We ran RPBE-D3(0) on r2SCAN+rVV10 geometries on one C atom on free-standing graphene with a single C vacancy (remark: barely checked against measurements) and found that its change in adsorption energy from the pristine sheet to the deepest site, negative if more strongly bound is -13.85 eV.

When one F atom on suspended monolayer graphene with a mono-H-terminated V6 vacancy (6 terminated rim atoms) is calculated with rev-vdW-DF2 on r2SCAN+rVV10 geometries (remark: r2SCAN+rVV10 missed the one such barrier measured; the top is no saddle, but the path's highest minimum; partly strain, at r2SCAN+rVV10's lattice constant), the energy at the transition state for passing through, with respect to adsorption on the pristine sheet is -1.10 eV.

When a single Ta atom on unsupported monolayer hexagonal BN with one B vacancy at 6% equibiaxial tensile strain is calculated with HSE06+rVV10 on r2SCAN+rVV10 geometries (remark: the same calculation in r2SCAN+rVV10 missed its lab check), the relative energy of the deepest site (zero: adatom on pristine sheet) is -11.61 eV and the ETS for penetration vs. adatom on the pristine sheet is -11.60 eV.